| formula | space group | functional | result |
|---|---|---|---|
| Ga₃FeY₃Ge₂ | P6̄2m | r²SCAN | average Y Bader charge 1.60 e; average Fe Bader charge -0.59 e; average Ga Bader charge -0.35 e; average Ge Bader charge -1.58 e |
| WTiP₂ | Imm2 | r²SCAN | average Ti Bader charge 1.46 e; average W Bader charge 0.81 e; average P Bader charge -1.14 e |
| Bi₄As₂S₃ | P3̄m1 | r²SCAN+rVV10 | average Bi Bader charge 1.05 e; average As Bader charge -0.83 e; average S Bader charge -0.84 e |
| BiFe₄Sb₁₂ | Im3̄ | r²SCAN | average Fe Bader charge 0.12 e; average Bi Bader charge 0.29 e; average Sb Bader charge -0.06 e |
| Zr₆Sb₂P | P6̄2m | r²SCAN | average Zr Bader charge 0.97 e; average Sb Bader charge -1.82 e; average P Bader charge -2.17 e |
| GaPtBa₂O₆ | R3̄m | r²SCAN | average Ba Bader charge 1.62 e; average Pt Bader charge 1.73 e; average Ga Bader charge 1.98 e; average O Bader charge -1.16 e |
| TlN₂H₆Br | C2/c | r²SCAN+rVV10 | average Tl Bader charge 0.64 e; average N Bader charge -1.16 e; average H Bader charge 0.40 e; average Br Bader charge -0.72 e |
| Nb2Cr4Si5 | Ibam | r²SCAN | average Nb Bader charge 0.98 e; average Cr Bader charge 0.48 e; average Si Bader charge -0.77 e |
| SnAgBaNaSe₄ | I4̄ | r²SCAN+rVV10 | average Na Bader charge 0.84 e; average Ag Bader charge 0.30 e; average Ba Bader charge 1.50 e; average Sn Bader charge 1.28 e; average Se Bader charge -0.98 e |
| Cu2GeTe4 | I-42m | r²SCAN+rVV10 | average Cu Bader charge 0.18 e; average Ge Bader charge 0.38 e; average Te Bader charge -0.18 e |
| Os₂Ag₅Cl₁₂ | P1̄ | r²SCAN+rVV10 | average Ag Bader charge 0.63 e; average Os Bader charge 1.20 e; average Cl Bader charge -0.46 e |
| BaMo₂O₁₆P₄ | P2₁/c | r²SCAN+U | average Ba Bader charge 1.75 e; average Mo Bader charge 2.68 e; average P Bader charge 3.89 e; average O Bader charge -1.42 e |